First-principles data

According to MS-B86bl, Ti2Cr3 (I4/mmm, #139) (remark: doubtful: it includes the strain energy of another functional's geometry) has a formation energy of 0.1 eV/atom.